Computed values

crystal & symmetry & case & functional & remark & result \\
\hline
Ru2IrCo4 & R3m & (11-20) surface, 6.5 Å film & optPBE-vdW & doubtful: it includes the strain energy of another functional's geometry & specific surface energy 2.56 J/m² \\
Ge1 O8 Ti1 Zr2 & P2 & - & HSE06 & - & lattice constant a 5.425 Å; b 5.450 Å; c-axis lattice parameter 5.724 Å \\
Pd1 Pt3 & P6$_{3}$/mmc & (10$\bar{1}$0)-oriented surface, 9.4 Å film & LDA & doubtful & density of states within about 0.2 eV of the Fermi energy 1.205 states/eV per atom \\
H1 K1 Pd1 & Cmcm & (100)-oriented surface, 5.4 Å film & HISS+SOC & - & EA 1.65 eV \\